DFT results

DFT-r2SCAN run on orthorhombic titanium molybdenum silicide TiMoSi [Pnma], point defect Mo_Ti (q = 0), 24-atom cell, from the pure elements finished: E_form = 1.37 eV
r2SCAN+rVV10 run on rhombohedral strontium nickel platinum oxide Sr3NiPtO6 [R-3c], point defect V_Sr (q = 0), 44-atom cell, from the pure elements (remark: doubtful: it includes the strain energy of another functional's geometry) finished: E_form = 7.67 eV
PET-OMat-S+D3(BJ) (machine-learned potential) run on triclinic ordered Hf0.25Zr0.75SSe [P1], point defect V_Zr (q = 0) (site 3 of 3), 24-atom cell, from the pure elements finished: E_form = 6.61 eV
rMS-RPBEl run on CsTe2O6 [Fd-3m], neutral Cs interstitial, 36-atom cell, from the pure elements (remark: doubtful: it includes the strain energy of another functional's geometry) finished: E_form = 2.28 eV
MACE-MPA-0 (machine-learned potential) run on Mg3CdZn3O7 [Cm], neutral Zn vacancy (site 2 of 3), 28-atom cell, from the pure elements finished: E_form = 4.76 eV
DFT-PBEsol run on orthorhombic Hf3Ti2C2N3 [Imm2], point defect V_Hf (q = 0) (site 3 of 3), 50-atom cell, from the pure elements finished: E_form = 4.75 eV
BEEF-vdW run on trigonal In6P2As3Sb [P3m1], point defect Sb_In (q = 0) (site 3 of 6), 36-atom cell, from the pure elements (remark: doubtful: it includes the strain energy of another functional's geometry) finished: E_form = 0.18 eV
DFT-HSE06 run on BaTeI [C2/m], neutral Ba vacancy, 30-atom cell, from the pure elements (remark: doubtful: it includes the strain energy of another functional's geometry) finished: E_form = 5.36 eV